According to r²SCAN+rVV10, CsGe₈Nb₃₂Te₃₂ (space group P4/m) has a net spin moment of 0.00 μB per atom.
At the hybrid DFT (HSE06) level, RbIn₉As₈Te₂ (space group R3m) shows a computed electronic band gap of 0.00 eV.
At the the study of a defect (r²SCAN, against HSE06's band edges) level, O vacancy in Sc3AlO6 (space group R-3) shows an O vacancy formation energy under O-poor conditions with the Fermi level at mid-gap of 0.12 eV.
At the r²SCAN+rVV10 level, yttrium(III) selenide (Y₂Se₃) (space group C2/m) shows a net spin moment of 0.00 μB per atom.
At the DFT (r2SCAN) level, a (20-21) slab of Ni₆GeP₂ (space group P-62m) (spin polarisation off) shows a work function Φ of 4.87 eV.
According to DFT (r2SCAN), TiNi₁₅Si₄ (space group P4/mmm) has a crystal density of 8.16 g/cm^3, an energy relative to competing phases of 5 meV per atom, an E_coh per atom of 5.10 eV/atom and a Fermi-level density of states of 0.48 per eV per atom.
According to DFT (r2SCAN), ZrVGe (space group P4/nmm) has a K0 of 138 GPa.
According to r²SCAN+U, a (0001) slab of TlNi₂GeVO₇ (space group R-3) has an E_surf of 0.07 J/m2.
At the DFT (r2SCAN) level, Y₂ScTiGe₂ (space group Pccm) shows a K0 of 83 GPa.
At the DFT (r2SCAN) level, NaCrTiO4 (space group P21/c) shows a crystal density of 4.37 g/cm^3, an energy relative to competing phases of -9 meV per atom and an E_coh per atom of 5.70 eV/atom.
According to hybrid DFT (HSE06), P2O3 (space group P21) has a computed electronic band gap of 1.87 eV.
At the DFT (r2SCAN) level, CuScS₂ (space group P3m1) shows a ΔEf of -1.49 eV/atom.
At the hybrid DFT (HSE06) level, LiMgZnBeScSe₅ (space group P1) shows a computed minimum direct band gap of 2.27 eV.
At the DFT (r2SCAN) level, ZnBeO₂ (space group Pna2₁) shows an ε_elec from r2SCAN of 3.53.
According to DFT (PBEsol), Nb₂₉N₄₉ (space group Cm) has a crystal density of 5.52 g/cm^3, an energy relative to competing phases of 180 meV per atom and a Fermi-level density of states of 0.22 per eV per atom.
According to DFT (PBEsol), ZrRhSb (space group Pnma) (compare: structure) has a V_PBEsol of 18.65 Å^3/atom and a PBEsol formation energy of -0.868 eV/atom.
According to DFT (PBEsol), Sr₁₅LaBiCr₁₅O₆₄ (space group P-4) (compare: mixture) has a V_PBEsol of 13.74 Å^3/atom and a PBEsol formation energy of -2.395 eV/atom.
At the DFT (r2SCAN) level, NaY₂CuSe₄ (space group Cmcm) shows a net spin moment of 0.00 μB per atom.
According to DFT (r2SCAN), a (110) slab of Mg₁₅BeO₁₆ (space group P4₂/mmc) (remark: perhaps lowered by a distortion) has an E_surf of 0.14 J/m2.
At the DFT (r2SCAN) level, a (010) slab of Zn₁₈Ga₃Al₂₀As₁₉S₂₀ (space group Cm) (remark: may be polar) shows an E_surf of 0.65 J/m2.
According to DFT (r2SCAN), Mg₇Zn₄RuF₂₄ (space group Pmmm) has a ΔEf of -3.20 eV/atom.
At the DFT (r2SCAN) level, CaY₂C (space group R-3m) shows a net spin moment of 0.00 μB per atom.
At the r²SCAN+rVV10 level, a (10-12) slab of Ba₆BiAl(BO₃)₆ (space group P-3m1) (remark: the crystal distorts in a learned potential) shows a semi-local DFT electron affinity (EA) of 1.28 eV and an ionization potential (semilocal DFT) of 4.79 eV.
At the r²SCAN+U level, ZnFe₂(SeO₄)₄ (space group P-1) shows a crystal density of 3.29 g/cm^3 and an energy relative to competing phases of 32 meV per atom.